Computed values

Ag3SbTe3 (space group R-3) | r2SCAN+rVV10 | mass per unit volume: 7.23 g/cm³ | energy above the lowest-energy combination of other phases: 36 meV per atom | cohesive energy per atom: 2.89 eV per atom
lithium calcium nitride (LiCaN) (space group Pnma) | evGW0 | computed band-gap energy: 2.73 eV
tungsten palladium phosphide (WPdP8) (space group P-31c) | r²SCAN | incompressibility: 154 GPa
manganese iron oxide (MnFeO2) (space group C2/m) | r2SCAN+U+rVV10 | computed minimum direct band gap: 1.71 eV
HfS2Se4Zr2 (space group P3m1) | r2SCAN+rVV10 | mass per unit volume: 5.57 g/cm³ | energy above the lowest-energy combination of other phases: 10 meV per atom | cohesive energy per atom: 5.60 eV per atom
rock-salt NbC (space group Fm-3m) | r²SCAN | formation energy from the elements: -0.64 eV per atom; vs measured: formation enthalpy -0.7286 eV/atom (fcc, 298 K)
manganese rhodium carbide (Mn3RhC) (space group Pm-3m), double counting: fixed, kelvin: 600 | PBEsol+DMFT at 600 K with a fixed double counting, paramagnetic | DMFT gap in the paramagnetic phase: 0.0 eV | maximum persistent local magnetic moment along one axis in the paramagnetic state (DMFT): 3.0 μB | largest instantaneous local magnetic moment along one axis from DMFT: 3.28 μB
BaN2O3SrZr2 (space group P4/nmm) | r²SCAN | modulus of rigidity (G): 69.2 GPa | E-modulus: 178 GPa
cesium copper mercury chloride (Cs2CuHgCl6) (space group P42/mnm) | a test of r2SCAN+rVV10's magnetic order (no splitting calculated) | HSE06-calculated average altermagnetic (AM) splitting of opposite-spin bands: 0.000 eV
Ba3Ca3TlBi2 intermetallic (space group P-62m) | r2SCAN+rVV10 | maximum local magnetic moment: 0.07 μB | μ_0M_s: 0.03 T | magnitude of the spin polarisation of the Fermi-level density of states: 94 % | FM stabilisation energy against the most favourable competing order: 17 meV per magnetic atom
titanium nickel phosphide (TiNi3P) (space group P4/nmm) | r2SCAN+rVV10 | mass per unit volume: 7.33 g/cm³ | energy above the lowest-energy combination of other phases: 65 meV per atom | cohesive energy per atom: 5.29 eV per atom | density of states at the Fermi level: 0.84 per eV per atom
gadolinium lead nitride (Gd3PbN) (space group Pm-3m) | r²SCAN | modulus of rigidity (G): 51 GPa | E-modulus: 129 GPa
MnO6PbTe (space group P312), pair: Mn Te | PET-OMATPES, in a cluster expansion on structures that the potential relaxed and DFT didn't | disordering temperature T_dis (MLIP-CE): 2170 K | temperature for complete loss of chemical long-range order from an MLIP cluster expansion (CE): 2451 K | antisite concentration at 1000 K from a cluster expansion fitted to a machine-learned potential: 0.0 % | chemical ordering energy from a cluster expansion fitted to a machine-learning potential: 50 meV per atom
TlAgF6 (space group C2) | r²SCAN | atomic volume: 14.9 Å³/atom
cesium titanium chloride (CsTi2Cl7) (space group P2/c) | PBE | net spin moment: 0.00 μB/atom
ullmannite-type IrSbSe (space group P213) | HSE06 | computed band-gap energy: 1.91 eV
OSTi2 (space group P63/mmc) | PBE | atomic volume: 12.4 Å³/atom
potassium lutetium oxide (KLuO2) (space group R-3m) | r²SCAN | mass per unit volume: 6.67 g/cm³ | energy above the lowest-energy combination of other phases: -169 meV per atom | cohesive energy per atom: 5.70 eV per atom
calcium bismuth bromide (Ca5Bi3Br) (space group P63/mcm) | r²SCAN | mass per unit volume: 5.52 g/cm³ | energy above the lowest-energy combination of other phases: -52 meV per atom | cohesive energy per atom: 3.37 eV per atom
Br2F4HgRu (space group C2/m) | r2SCAN+rVV10 | net spin moment: 0.00 μB/atom
BO3Y (space group R32) | TASK | computed offset of the lowest direct gap above the band gap from the TASK meta-GGA: 0.09 eV
cesium rubidium fluoride (CsRb4F5) (space group R-3m) | r2SCAN+rVV10 | atomic volume: 22.7 Å³/atom
ThNi (space group Pnma) | r²SCAN | net spin moment: 0.00 μB/atom
sodium copper vanadium selenide (NaCu2VSe4) (space group P1) | HSE06 | computed band-gap energy: 1.60 eV